Computed values

Ga1 Nb1 Te3 (space group P4/nmm) / r²SCAN+rVV10 / ΔEf -0.24 eV atom⁻¹